Simulation summary

Formula & Symmetry & Method & Volumetric mass density [g/cm³] & Energy above the convex hull of competing phases [meV per atom] & Cohesive energy [eV atom⁻¹] & N(EF) [per eV per atom] \\
\hline
Ti2Ge2SbTe & No. 99 & DFT-r2SCAN & 7.12 & 26 & 4.17 & 0.34 \\
Sr2Tl5In & No. 38 & DFT-r2SCAN & 9.04 & 32 & 2.39 & 0.54 \\